Computed values

crystal & space group & system & functional & remark & result \\
\hline
tetragonal AlLa$_{2}$O$_{6}$Sc & P4/mmm, no. 123 & - & PBE & doubtful: it includes the strain energy of another functional's geometry & formation energy from the elements -3.30 eV per atom \\
RuCo3PdSi10 & Imm2 & - & rSCAN & - & N(E) within ~0.4 eV of E$_{F}$ 0.349 states/eV per atom \\
monoclinic CN$_{2}$Ta$_{2}$W & Pm, no. 6 & uniaxial [001] strain of +3.6% & PBEsol & - & atomic volume 11.4 A^3/atom \\
hexagonal lithium nitride & P6/mmm, no. 191 & biaxially strained by +1% in the (0001) plane & SevenNet-l3i5+D3(BJ) (machine-learned potential) & - & strain energy E$_{s}$ 1.181 meV/atom; mean in-plane normal stress in the tension-positive convention 1.749 GPa \\
cubic cesium hexachlororhenate & Fm-3m, no. 225 & - & r2SCAN & - & ν$_{H}$ 0.270; longitudinal acoustic velocity (polycrystalline average) 2.402 km/s; v$_{t}$ (polycrystal) 1.349 km/s; Debye characteristic temperature from elastic data 142.5 K \\
rhombohedral Hg$_{2}$Li$_{4}$NiSn & R3m, no. 160 & - & PBEsol & - & N(E) within ~0.2 eV of E$_{F}$ 0.335 states/eV per atom; modulus of rigidity (Hill average) 27.43 GPa; isotropic Young's modulus in the Voigt–Reuss–Hill (VRH) scheme 72.31 GPa; elastic constant C$_{11}$ 120.5 GPa; elastic constant C$_{12}$ 44.43 GPa; elastic constant C$_{13}$ 35.67 GPa \\
tetragonal Pb$_{3}$S$_{2}$Te & I4/mmm, no. 139 & - & LDA & - & atomic volume 27.6 A^3/atom \\
orthorhombic AlIn$_{2}$N$_{4}$Y & Fmm2, no. 42 & - & LDA & - & computed VBM–CBM gap 1.26 eV \\
cubic Ru$_{3}$Ta & Pm-3m, no. 221 & - & PW91 & - & N(E) within ~0.2 eV of E$_{F}$ 1.151 states/eV per atom; average band velocity magnitude at E$_{F}$ 4.724 10⁵ m/s; modulus of rigidity (Hill average) 130.1 GPa; isotropic Young's modulus in the Voigt–Reuss–Hill (VRH) scheme 339.0 GPa; elastic constant C$_{11}$ 399.3 GPa; elastic constant C$_{12}$ 230.2 GPa \\
monoclinic As$_{2}$Mn$_{3}$P$_{2}$W & Pm, no. 6 & biaxially strained by +3.6% in the (001) plane & r2SCAN & - & magnetization M 0.92 μ_B/atom \\
SSeSn & - & isolated sheet, -0.8% equibiaxial in-plane strain & PBEsol & - & hole conductivity effective mass (directional harmonic mean) 0.329 m_0; strain energy E$_{s}$ 1.658 meV/atom; mean in-plane 2D stress (positive = tensile) -0.725 N/m \\
trigonal AlInP$_{2}$ & P3m1, no. 156 & uniaxial [1-100] strain of +3% & GFN1-xTB (tight binding) & - & strain energy E$_{s}$ 5.183 meV/atom; axial stress under uniaxial loading (tensile positive) 2.342 GPa \\
rhombohedral PbSi$_{6}$Sn & R3m, no. 160 & - & r2SCAN & without LO-TO splitting & top zone-centre optical mode 448 cm-1 \\
orthorhombic AlC$_{4}$Hf$_{2}$Ti & Pmmm, no. 47 & uniaxial [100] strain of +1%, laterally clamped & PBE & - & N(E) within ~0.2 eV of E$_{F}$ 0.334 states/eV per atom \\
hexagonal HoTb₂Ni₇B₂ & No. 194 & - & PBE & 4f levels left out & computed E$_{CBM}$ − E$_{VBM}$ over the mesh k-points only (may exceed the true E$_{g}$, taken as 0 if below 0.1 eV) 0.00 eV \\
Co2NiCu2 & P3m1 & -1.5% uniaxial strain along [0001] & PBEsol & - & magnetization M 0.75 μ_B/atom \\
monoclinic HfO$_{8}$Ti$_{3}$ & Pm, no. 6 & biaxially strained by -1% in the (001) plane & PET-OMAD-S (machine-learned potential) & - & atomic volume 17.2 A^3/atom \\
orthorhombic NbNi$_{6}$Ta & Pmm2, no. 25 & biaxially strained by -0.75% in the (100) plane & PBE & - & atomic volume 12.3 A^3/atom \\
hexagonal Cd$_{4}$HgSe$_{5}$ & P6$_{3}$mc, no. 186 & - & MACE-MPA-0+D3(BJ) (machine-learned potential) & - & Debye characteristic temperature from elastic data 149.9 K \\
rhombohedral Al$_{2}$Ga$_{2}$InN$_{5}$ & R3m, no. 160 & - & PBEsol & doubtful & direction-averaged optical dielectric constant 5.934; direction-averaged n(0) 2.436 \\
cubic copper(I) telluride & - & - & optB86b-vdW & - & N(E) within ~0.2 eV of E$_{F}$ 0.050 states/eV per atom \\
hexagonal As$_{2}$PSc$_{2}$Tl & P-6m2, no. 187 & - & r2SCAN & - & N(E) within ~0.2 eV of E$_{F}$ 0.291 states/eV per atom \\
monoclinic Cd$_{4}$HgS$_{2}$Te$_{3}$ & Cm, no. 8 & biaxially strained by +2% in the (100) plane & Stillinger-Weber (force field) & - & strain energy E$_{s}$ 6.372 meV/atom; mean in-plane normal stress in the tension-positive convention 1.681 GPa \\
tetragonal AlGa$_{4}$Sb$_{5}$ & I-4m2, no. 119 & - & rSCAN & doubtful: it includes the strain energy of another functional's geometry & formation energy from the elements -0.23 eV per atom \\